rev-vdW-DF2 predicts that Ta substituting for Y (next to 3 As, 2 Bi and 1 Se) in Y4BiAs2Se in P2/m (1 in 16) (remark: doubtful: it includes the strain energy of another functional's geometry) has an energy of substitution of 3.68 eV.